{"formula": "bare, unpassivated (101) surface of the anatase polymorph of TiO2", "case": "surface O atom (bonded to 2 Ti, and to Mo of the adsorbate; level with the adsorbate-free surface's top heavy atom) beside intact adsorbed MoO2Cl2, coverage 0.86 × 10¹⁴ cm⁻²", "xc": "r²SCAN+rVV10", "remark": "partly dissociated, with a bond stretched by over 18%", "length of the shortest oxygen–titanium bond [Å]": 1.96, "O-Ti bond length (max) [Å]": 2.06, "distance from surface O to the bonded Mo atom of the adsorbate [Å]": 1.91}